Compound, System, Theory, Remark, Result
dissociation of adsorbed SiFN(CH₃)₂ into adsorbed N(CH₃)₂ and SiF on the Si-terminated CoSi₂(111) surface, -, optB88-vdW//rev-vdW-DF2, the same calculation in rev-vdW-DF2 missed its lab check, activation barrier from the adsorbed reactant 0.57 eV
gaseous P2, name: diphosphorus, ωB97M-V without VV10//ωB97X-D3(BJ), -, dipole moment 0.00 D; mean static electronic polarizability 7.43 Å³